DFT results

formula, system, method, remark, shortest S(adsorbate)-Rh(surface) bond length [angstrom], "largest S-C bond length change, adsorbed minus free molecule [angstrom]", "largest S-H bond length change, adsorbed minus free molecule [angstrom]", "largest C-H bond length change, adsorbed minus free molecule [angstrom]"
BuSH adsorbed on bare Rh(111), "molecular adsorption, coverage 1.01 nm⁻²", r2SCAN+rVV10, "at best metastable, as a reacted form is lower in r2SCAN+rVV10", 2.24, 0.041, 0.017, 0.015